First-principles data

Compound	Symmetry	Functional	Mean Eu Bader volume [Å^3]	Mean Al Bader volume [Å^3]	Mean H Bader volume [Å^3]
Eu2AlH7	C2/c	DFT (r2SCAN)	19.5	4.4	9.7